| formula | space group | case | method | remark | result |
|---|---|---|---|---|---|
| CoPt3 | - | thin (111)-oriented layer, ~11 Å thick, outermost Co replaced by Fe | DFT (r2SCAN) | - | net magnetic moment μ 0.91 μB/atom |
| (100)-oriented Na2AgPO4 surface | I-42m | 9.6 Å thick | DFT-PBEsol | - | surface energy σ 0.70 J m⁻² |
| (001)-oriented Y6Ru5Ag surface | Immm | 7.2 Å thick | hybrid DFT (HSE06) | - | electron work function 3.80 eV |
| ordered In0.375Ga0.625Sb | P3m1 | neutral Sb vacancy (site 8 of 8), 48-atom supercell, elemental reference states | SCAN+rVV10 | doubtful: it includes the strain energy of another functional's geometry | formation energy E_f 1.95 eV |
| CsYbCl3 | R-3m | - | DFT (r2SCAN) | - | unit cell dimension a 7.652 Å; cell parameter along the c axis 9.362 Å |
| (100)-oriented CaAgCuSi2 surface | I-4m2 | 4.1 Å thick | DFT-PBEsol | - | mean density of states in a window of roughly ±0.2 eV centred on EF 0.605 states/eV per atom |
| Co2NiSi3 | - | thin (11-20)-oriented layer, ~8 Å thick ({110} of the parent cubic lattice), outermost Co replaced by Ir | DFT-PBEsol | - | nearest-neighbor distance averaged over all atoms 2.348 Å; separation of the outermost nuclei along the surface normal 6.592 Å; distance from a substituted site to the nearest host atom in the film 2.352 Å |
| Po3Bi2 | R-3m | - | TASK | - | CBM effective mass 0.06 mₑ |
| (10-10)-oriented InAl2P2As surface | P6_3mc | 6.9 Å thick | HISS | - | electron affinity χ 3.69 eV |
| Ba2RuAlO6 | R-3m | - | MS0 | not the ground state | calculated largest gap near EF 0.723 eV; calculated HOMO-LUMO energy gap ΔEHL 0.723 eV |
| Ga2SbBi | P-4m2 | Ge-on-Bi substitution, substituted fraction x = 1/8 | mBEEF | doubtful: it includes the strain energy of another functional's geometry | energy of substitution 0.11 eV |
| (10-11)-oriented Pt2Ag3 surface | R-3m | 7.2 Å thick | hybrid DFT (HSE06) | - | mean density of states in a window of roughly ±0.2 eV centred on EF 0.364 states/eV per atom |